Formula & Space group & Theory & Mean atomic volume [Å3/atom] \\
\hline
BaTiNiAs2 & I-4m2, #119 & DFT-r2SCAN & 21.8 \\